Q: What does PBEsol give for hexagonal PbNbS₂ (P6₃/mmc, No. 194)?
A: The resistivity of a square wire of width 8 nm at 300 K is 22.5 μΩ-cm.

Task: estimate the PBEsol result for hexagonal ZrBeGa (P6̄m2, No. 187).
Answer: resistivity of a square wire of width 8 nm at 300 K 26.0 μΩ-cm

Q: What does PBEsol give for Y2PI2 (P-3m1)?
A: The resistivity of a square wire of width 8 nm at 300 K is 36.4 μΩ-cm.

Task: estimate the PBEsol result for trigonal HfTiO (P3m1, No. 156).
Answer: resistivity of a square wire of width 8 nm at 300 K 23.8 μΩ-cm

Task: estimate the PBEsol result for cubic Zr₃HgN (Pm3̄m, No. 221).
Answer: resistivity of a square wire of width 8 nm at 300 K 74.8 μΩ-cm

Q: What does PBEsol give for orthorhombic LiNiZn (Imm2, No. 44)?
A: The resistivity of a square wire of width 8 nm at 300 K is 17.5 μΩ-cm.

Task: estimate the PBEsol result for CaGaN (P4/nmm).
Answer: resistivity of a square wire of width 8 nm at 300 K 21.7 μΩ-cm

Task: estimate the PBEsol result for trigonal CaTi₂N₃ (P3̄m1, No. 164).
Answer: resistivity of a square wire of width 8 nm at 300 K 57.0 μΩ-cm

Q: What does PBEsol give for rhombohedral Zr₄InC₃ (R3̄m, No. 166)?
A: The resistivity of a square wire of width 8 nm at 300 K is 36.4 μΩ-cm.

Q: What does PBEsol give for trigonal ThBe₂H₂ (P3̄m1, No. 164)?
A: The resistivity of a square wire of width 8 nm at 300 K is 36.5 μΩ-cm.

Task: estimate the PBEsol result for epsilon-HfH2 (I4/mmm).
Answer: resistivity of a square wire of width 8 nm at 300 K 32.0 μΩ-cm

Q: What does PBEsol give for hexagonal Sr₂Ga₂I (P6₃/mmc, No. 194)?
A: The resistivity of a square wire of width 8 nm at 300 K is 91.7 μΩ-cm.

Task: estimate the PBEsol result for MgRh2Tl (Fm-3m).
Answer: resistivity of a square wire of width 8 nm at 300 K 24.2 μΩ-cm

Task: estimate the PBEsol result for hexagonal BaAuGe (P6̄m2, No. 187).
Answer: resistivity of a square wire of width 8 nm at 300 K 70.4 μΩ-cm

Q: What does PBEsol give for rhombohedral Zr₆N (R3̄, No. 148)?
A: The resistivity of a square wire of width 8 nm at 300 K is 81.3 μΩ-cm.

Q: What does PBEsol give for tetragonal RbBe₂Sb₂ (I4/mmm, No. 139)?
A: The resistivity of a square wire of width 8 nm at 300 K is 29.0 μΩ-cm.

Q: What does PBEsol give for ScZrCd (I4mm)?
A: The resistivity of a square wire of width 8 nm at 300 K is 53.4 μΩ-cm.

Task: estimate the PBEsol result for tetragonal CaNiSi₃ (I4mm, No. 107).
Answer: resistivity of a square wire of width 8 nm at 300 K 26.7 μΩ-cm

Q: What does PBEsol give for Co2NiBe5 (P4/mmm)?
A: The resistivity of a square wire of width 8 nm at 300 K is 16.0 μΩ-cm.

Q: What does PBEsol give for hexagonal SrRhHgH (P6̄m2, No. 187)?
A: The resistivity of a square wire of width 8 nm at 300 K is 14.6 μΩ-cm.

Task: estimate the PBEsol result for YMgHg2 (Fm-3m).
Answer: resistivity of a square wire of width 8 nm at 300 K 21.6 μΩ-cm

Task: estimate the PBEsol result for tetragonal TiIn (P4/mmm, No. 123).
Answer: resistivity of a square wire of width 8 nm at 300 K 20.9 μΩ-cm

Task: estimate the PBEsol result for B2 ScIr.
Answer: resistivity of a square wire of width 8 nm at 300 K 23.7 μΩ-cm

Q: What does PBEsol give for tetragonal BaZnSn₃ (I4mm, No. 107)?
A: The resistivity of a square wire of width 8 nm at 300 K is 23.8 μΩ-cm.

Q: What does PBEsol give for tetragonal ScZrHg (I4mm, No. 107)?
A: The resistivity of a square wire of width 8 nm at 300 K is 48.0 μΩ-cm.

Task: estimate the PBEsol result for antiperovskite Tb₃InN.
Answer: resistivity of a square wire of width 8 nm at 300 K 47.2 μΩ-cm

Task: estimate the PBEsol result for Ac4Sb3Br (Pm-3m).
Answer: resistivity of a square wire of width 8 nm at 300 K 64.9 μΩ-cm

Task: estimate the PBEsol result for orthorhombic PaBeC (Cmcm, No. 63).
Answer: resistivity of a square wire of width 8 nm at 300 K 31.7 μΩ-cm

Q: What does PBEsol give for orthorhombic NaAgAl (Cmcm, No. 63)?
A: The resistivity of a square wire of width 8 nm at 300 K is 14.7 μΩ-cm.

Task: estimate the PBEsol result for cubic Li₂MgGa (F4̄3m, No. 216).
Answer: resistivity of a square wire of width 8 nm at 300 K 23.0 μΩ-cm

Task: estimate the PBEsol result for Ti4InC2S (P-6m2).
Answer: resistivity of a square wire of width 8 nm at 300 K 28.2 μΩ-cm

Task: estimate the PBEsol result for orthorhombic tantalum monohydride (Cccm, No. 66).
Answer: resistivity of a square wire of width 8 nm at 300 K 20.8 μΩ-cm